According to DFT-r2SCAN, Ga2SbS4 in No. 87 (+2.4% isotropic strain within the (001) plane) (remark: doubtful: a missing or small moment may come from starting with too little spin, or none) has a calculated band gap of 0.00 eV. According to DFT-PBEsol, Cs2Au2Te5Se in No. 5 has a calculated band gap of 0.33 eV. According to BLYP, the Mg-Li-Ag compound Mg2LiAg in No. 225 (at the lattice parameters of Mg2PtAg) has a calculated band gap of 0.00 eV. According to HSEsol+SOC, SrPbCu2O2S2 in No. 156 has a calculated band gap of 0.00 eV.